Simulation summary

the (11-20) ordered Hg0.2Zn0.8Te surface (R3m, No. 160) (t_film = 6.5 Å) was studied in PET-OMAD-S (machine-learned potential), where its γ_surf equals 0.28 J/m².
the (110) HfMoPdTi surface (P4mm, No. 99) (t_film = 9.1 Å) was studied in BLYP (remark: doubtful: it includes the strain energy of another functional's geometry), where its γ_surf equals 1.48 J/m².
As2HfMg (R-3m, No. 166) was studied in rev-vdW-DF2 (remark: doubtful: it includes the strain energy of another functional's geometry), where its E_form equals -0.78 eV/atom.
Within DFT-PBEsol, CS3Sc4 (Cmmm, No. 65) is found to have a polycrystalline shear wave velocity of 4.703 km s⁻¹ and a Debye temperature from elastic constants of 615.0 K.
Within DFT-PBEsol, Mo substituting for Hf (site 1 of 3) in Hf5C4N (C2/m) (1 in 15) is found to have an energy of substitution of 2.75 eV.
The (100) surface of PdCuAsO (P4/nmm) (3.9 Å film) was studied in DFT-PBEsol (remark: doubtful), where its electronic density of states near the Fermi level (within about 0.2 eV) equals 0.385 states/eV per atom.
Within DFT-HSE06, cerium at the lanthanum position (Ce_{La}) in H6IrLa (R-3m, No. 166) (substitution level 1/4) (remark: doubtful) is found to have a calculated widest band gap in the vicinity of the Fermi level of 3.297 eV, a total spin moment per cell of 1 μB and a largest atomic spin magnetic moment of 0.976 μB.
Bismuth at the selenium position (Bi_{Se}) in ordered In0.25Ga0.75Te0.75Se0.25 (P3m1, No. 156) (substitution level 1/4) was studied in HSE06+D3(BJ) (remark: doubtful), where its total spin moment per cell equals 0.500 μB and its largest atomic spin magnetic moment equals 0.163 μB.